DFT results

## Mg2Ir3Zn6 [C2/m, monoclinic]
r²SCAN results
bulk resistivity times mean free path along the axis where the product is largest: 25.9 ×10⁻¹⁶ Ω m²

## C16 Zr2Ni [I4/mcm, tetragonal]
r²SCAN results
bulk resistivity times mean free path along the axis where the product is largest: 17.5 ×10⁻¹⁶ Ω m²